Formula  Space group  Method  Result
HfCrB4  Cmmm  DFT-PBEsol  largest atomic magnetic moment 0.59 μ_B; saturation magnetization 0.00 T; abs(P(E_F)) 0.00 %; energy of the lowest non-ferromagnetic order relative to the ferromagnetic state -21 meV per magnetic atom
InSe2  P21/c  r²SCAN+rVV10  r2SCAN phonon thermal conductivity in the a direction at 300 K from Boltzmann transport theory 0.67 W/(m·K); lattice thermal cond. κ_latt ∥ b (T = 300 K, r2SCAN, Boltzmann eq.) 3.06 W/(m·K); lattice thermal conductivity κ_L in the c direction at 300 K from the phonon BTE with the r2SCAN functional 1.52 W/(m·K); phonon mean free path at 50% cumulative lattice thermal conductivity at 300 K (BTE, r2SCAN) 15.5 nm; Tr(κ_L)/3 of the isotopically pure material at 300 K (BTE, r2SCAN functional) 1.75 W/(m·K); 4ph scattering rate Γ_4ph normalised by the total rate for heat-carrying modes at 300 K (BTE with r2SCAN force constants) 11.1 %
Li2SnTeO6(100) surface  Pnn2  DFT-r2SCAN  specific surface energy 1.1 J m-2
Ca2InN  Cmcm  DFT-r2SCAN  enthalpy of formation -0.8 eV atom⁻¹
AlV4S8  F-43m  DFT-r2SCAN  largest atomic magnetic moment 1.15 μ_B; saturation magnetization 0.26 T; abs(P(E_F)) 100 %; energy of the lowest non-ferromagnetic order relative to the ferromagnetic state 13 meV per magnetic atom
wurtzite-derived Mg2SbN3(110) surface  Cmc2_1  DFT-r2SCAN  specific surface energy 1.8 J m-2
Nb3Mo3AlSn  R3  DFT-r2SCAN  lowest intraband plasma frequency over all polarization directions 1.76 eV; ħω_p (largest principal component) 2.00 eV; ω_p (E ∥ a) 1.76 eV; plasma frequency along the b axis 1.76 eV; plasma frequency ω_p along c 2.00 eV; root mean square Fermi velocity 2.13 10⁵ m/s
ScAlCO  R-3m  DFT-HSE06  theoretical band gap 1.2 eV
LiRhS2  P-3m1  DFT-r2SCAN  enthalpy of formation -1.0 eV atom⁻¹
AgCdAlTe3  Cm  HSEsol  theoretical direct gap E_g^dir 1.30 eV; theoretical band gap including spin-orbit coupling 1.18 eV; theoretical density 5.59 g/cm³; E_compound − E_competing phases 20 meV atom⁻¹
Th2N2S  P-3m1  r²SCANh  high-frequency relative permittivity 6.71; minimum optical phonon frequency at q = 0 100 cm⁻¹; highest zone-centre vibrational frequency including the LO shift 621 cm⁻¹
MgCd2Se3  Imm2  AMSET without the carriers' screening of phonons (r²SCAN's bands fitted to HSE06's, with spin-orbit coupling)  n-type carrier mobility at 600 K computed with AMSET 90 cm2/V·s; n-type PF_max at 600 K calculated with AMSET 3.5 μW/(cm K²); Seebeck coefficient calculated with AMSET at 600 K and an electron concentration of 10¹⁹ cm⁻³ -170 uV/K; maximum n-type thermoelectric figure of merit at 600 K for an assumed κ_L 0.18; electron mobility μ_e at 600 K along the second-highest-mobility axis (AMSET) 88 cm2/V·s; electron POP scattering rate at 600 K (undoped crystal) 110.4 per ps
Ni6O7  P-1  DFT-r2SCAN  theoretical direct gap E_g^dir 0.31 eV
Na5ReO6  C2/m  AMSET (on r²SCAN's bands)  μ_e in the photodiode 2.5 cm2/V·s; photodiode hole mobility μ_h 0.2 cm2/V·s
Cu3Mn3O8  P4_32_12  r²SCAN+U  largest atomic magnetic moment 2.83 μ_B; saturation magnetization 0.65 T; energy of the lowest non-ferromagnetic order relative to the ferromagnetic state -23 meV per magnetic atom
La3HgO2  Immm  DFT-r2SCAN  modulus of rigidity 32 GPa; Young's modulus 84 GPa